First-principles data

| formula | symmetry | system | method | calculated band gap [eV] |
|---|---|---|---|---|
| Cd3HgO4 | Pmn21 | - | HSE | 0.6 |
| (11-20) KLiHgF6 surface | P312 | 5.4 Å thick | vdW-DF-cx | 0.5 |
| V3Rh7 | C2/m | - | HSE | 0.0 |
| SbBO3 | P-1 | nanosheet, layer count 4 | HSE06+D3(BJ) | 4.2 |